* amorphous In-Ga-Zn oxide (In:Ga:Zn = 2:1:2), In atom (bonded to 5 O; 3.98 Å from the defect) at an O vacancy (charge 0; the missing O was bonded to 3 In; nearest metals In at 1.8 Å, In at 1.9 Å, In at 2.5 Å, In at 3.2 Å and Zn at 3.5 Å): DFT-r2SCAN (remark: such values missed their lab check, which had only other elements; a learned potential made the glass) quadrupole coupling C_Q of ¹¹⁵In -262 MHz, field-gradient asymmetry η 0.73